Computed values

| formula | space group | system | method | remark | substitution energy [eV] |
|---|---|---|---|---|---|
| RuIr2NiAl4 | P4mm | Ag substituting for Ir (14-fold site), 1 in 8 | GGA-PBEsol | - | 2.2 |
| Ta6NbN7 | Pm | Ti_{Ta} (site 2 of 3), 1 in every 12 substituted | HSE | - | -0.3 |
| PdTe5 | P2/m | Mn_{Pd}, 1 in every 4 substituted | HSE | - | 0.3 |
| Ca2Pd4AlGe3 | P-4m2 | Pb_{Al}, 1 in every 4 substituted | r2SCAN+SOC | doubtful: it includes the strain energy of another functional's geometry | 1.2 |
| monoclinic arsenic telluride | - | Co_{Te} (site 3 of 3), 1 in every 18 substituted | HSE | doubtful: it includes the strain energy of another functional's geometry | 2.5 |
| W3VS7Se | P3m1 | Br_{Se}, 1 in every 4 substituted | HSE06+D3(BJ) | doubtful: it includes the strain energy of another functional's geometry | 1.0 |
| A15 chromium | - | Na_{Cr} (12-fold site), 1 in every 32 substituted | r²SCAN | - | 5.3 |
| rutile vanadium dioxide | P4_2/mnm | H_{O}, 1 in every 16 substituted | r²SCAN | - | 3.2 |
| Mg4Pt3 | R-3m | Ni_{Pt} (14-fold site), 1 in every 12 substituted | HSE | - | 1.5 |
| SrRh4P3 | P4/mmm | Se_{P} (4-fold site), 1 in every 12 substituted | r²SCAN | - | 0.7 |
| Hf2TaS4Se2 | P-3m1 | Sb_{S} (site 2 of 2), 1 in every 16 substituted | DFT-LDA | doubtful: it includes the strain energy of another functional's geometry | 3.3 |
| Cu2TlAlSe4 | I-4 | Zn_{Al}, 1 in every 4 substituted | r²SCAN | - | 0.9 |
| In4N2PSb | Amm2 | Te_{Sb}, 1 in every 4 substituted | r2SCAN+SOC | doubtful: it includes the strain energy of another functional's geometry | -0.6 |
| Si3C2Sn | P3m1 | B substituting for C (site 2 of 4), 1 in 12 | GGA-PBEsol | - | -1.2 |
| wurtzite AlN | P63mc | Ge substituting for N, 1 in 24 | PET-OMat-S (machine-learned potential) | - | 8.0 |
| CaInAlF6 | P312 | Cu_{Ca}, 1 in every 6 substituted | HSE | - | 6.6 |